[GGA-PBEsol] orthorhombic SrGa2Al (space group Pnma): bulk modulus = 55 GPa
[HSE] Mg4ScSe5 (space group I4/mmm), (110) surface, 10.8 Å film: density of states within about 0.2 eV of the Fermi energy = 0.275 states/eV per atom
[r²SCAN] orthorhombic calcium indium oxide (space group Cmcm): m_e* = 0.26 m0
[r2SCAN+SOC] hexagonal CaZnGe (space group P-62m): volume per atom = 20 Å3/atom